DFT results

* solid Ru(C5H4Me)(CO)2Cl, molecular crystal, space group P21/c, 4 formula units per primitive cell: r²SCAN-D4//rev-vdW-DF2 (remark: the same calculation in rev-vdW-DF2 missed its lab check on differences between like compounds) static sublimation energy (no vibrations) 96.8 kJ/mol, sublimation enthalpy at 298 K 91.6 kJ/mol, D4 dispersion part of the static sublimation energy 44.4 kJ/mol
* solid Ir(C12H21Si)(C2H4)2 (C12H21Si has SMILES Cc1c(C)c([Si](C)(C)C)[c-](C)c1C), molecular solid in P-1, primitive cell of 2 formula units, assumed to pack like the corresponding rhodium compound: rev-vdW-DF2 (remark: this method missed its lab check on differences between like compounds; this functional's sublimation energies depend on the pseudopotentials) static sublimation energy (no vibrations) 115.9 kJ/mol, sublimation enthalpy at 298 K (estimated as the static energy minus 2RT) 110.9 kJ/mol, energy to separate the crystal into unrelaxed molecules 120.4 kJ/mol, energy change of a free molecule on relaxing from its shape in the crystal -4.5 kJ/mol
* solid Ti(C5H5)(NMe2)2Cl, 4 formula units per primitive cell of the P21/c molecular crystal: rev-vdW-DF2 (remark: this method missed its lab check on differences between like compounds; this functional's sublimation energies depend on the pseudopotentials) static sublimation energy (no vibrations) 99.5 kJ/mol, sublimation enthalpy at 298 K 94.6 kJ/mol, energy to separate the crystal into unrelaxed molecules 106.2 kJ/mol, energy change of a free molecule on relaxing from its shape in the crystal -6.7 kJ/mol
* solid In(acac)(Me)2, 2 formula units per primitive cell of the P-1 molecular crystal: rev-vdW-DF2 (remark: this method missed its lab check on differences between like compounds; this functional's sublimation energies depend on the pseudopotentials) static sublimation energy (no vibrations) 96.6 kJ/mol, sublimation enthalpy at 298 K 90.3 kJ/mol, energy to separate the crystal into unrelaxed molecules 106.9 kJ/mol, energy change of a free molecule on relaxing from its shape in the crystal -10.3 kJ/mol
* solid C20H34Ge2N4 (SMILES CC[N]1[Ge][N](CC)c2cc3c(cc21)[N](CC(C)(C)C)[Ge][N]3CC(C)(C)C), 4 formula units per primitive cell of the P21/c molecular crystal: r²SCAN-D4//rev-vdW-DF2 (remark: the same calculation in rev-vdW-DF2 missed its lab check on differences between like compounds) static sublimation energy (no vibrations) 148.7 kJ/mol, sublimation enthalpy at 298 K (estimated as the static energy minus 2RT) 143.8 kJ/mol, D4 dispersion part of the static sublimation energy 103.6 kJ/mol
* sublimation 1/4 Cu4(C3F5O2)4(s) → CuC3F5O2(g) (C3F5O2 has SMILES O=C([O-])C(F)(F)C(F)(F)F), molecular crystal, SG P-1, 2 f.u./primitive cell, disordered structure treated as ordered: rev-vdW-DF2 (remark: this method missed its lab check on differences between like compounds; the crystal's bond lengths may be wrong, to judge by measurements; this functional's sublimation energies depend on the pseudopotentials) static sublimation energy (no vibrations) 258.3 kJ/mol, sublimation enthalpy at 298 K 251.1 kJ/mol
* solid Ti(C7H13BN)Cl3, molecular crystal, space group P21, 2 formula units per primitive cell: rev-vdW-DF2 (remark: this method missed its lab check on differences between like compounds; this functional's sublimation energies depend on the pseudopotentials) static sublimation energy (no vibrations) 101.5 kJ/mol, sublimation enthalpy at 298 K 97.4 kJ/mol, energy to separate the crystal into unrelaxed molecules 104.5 kJ/mol, energy change of a free molecule on relaxing from its shape in the crystal -3.1 kJ/mol
* Ni(C5H5)2 in solid form, molecular crystal, SG P21/c, 2 f.u./primitive cell, disordered structure treated as ordered: r²SCAN-D4//rev-vdW-DF2 (remark: the same calculation in rev-vdW-DF2 missed its lab check on differences between like compounds) static sublimation energy (no vibrations) 76.4 kJ/mol, sublimation enthalpy at 298 K 70.2 kJ/mol, D4 dispersion part of the static sublimation energy 46.4 kJ/mol
* solid In(C5H6ClO2)3 (C5H6ClO2 has SMILES CC(=O)C(Cl)=C(C)[O-]), molecular crystal, space group C2/c, 2 formula units per primitive cell, hypothetical packing copied from the Fe analogue: r²SCAN+rVV10//rev-vdW-DF2 (remark: the same calculation in rev-vdW-DF2 missed its lab check on differences between like compounds) static sublimation energy (no vibrations) 164.3 kJ/mol, sublimation enthalpy at 298 K (estimated as the static energy minus 2RT) 159.4 kJ/mol
* solid CH8BN (SMILES [BH3-][NH2+]C), molecular crystal, space group Pnma, 4 formula units per primitive cell: r²SCAN+rVV10//rev-vdW-DF2 (remark: the same calculation in rev-vdW-DF2 missed its lab check on differences between like compounds) static sublimation energy (no vibrations) 92.8 kJ/mol, sublimation enthalpy at 298 K 87.3 kJ/mol
* solid Nb(NEt2)5, crystallizing as discrete molecules in P1, with Z = 3 for the primitive cell: r²SCAN-D4//rev-vdW-DF2 (remark: the same calculation in rev-vdW-DF2 missed its lab check on differences between like compounds) static sublimation energy (no vibrations) 120.9 kJ/mol, sublimation enthalpy at 298 K (estimated as the static energy minus 2RT) 116.0 kJ/mol, D4 dispersion part of the static sublimation energy 86.0 kJ/mol